Simulation summary

AlNO4 [P3121] by LAK => electron effective mass m* 0.54 m_e
ScInGaN<sub>3</sub> [C2/m] by LDA => electron effective mass m* 0.21 m_e